Calculated properties

amorphous HfO2 with 6.7 OH per nm², reaction HfCl4 → HfCl3* + Cl* at a full inhibitor layer of 1,2,4-triazole (bound by triazole + OH* → C2H2N3* + H2O; 4.2 per nm²), 1.19 nm² cell / optB88-vdW//r²SCAN+rVV10 (remark: not checked against measurements; one patch of a glass that a learned potential made) / apparent activation energy relative to the separated reactants: 0.76 eV / activation barrier from the adsorbed state: 2.21 eV / shift of the transition-state energy by the inhibitor, inhibited less uninhibited surface, each at its best site: 2.76 eV / ΔE_r for forming the adsorbed products from the non-interacting reactants: -0.10 eV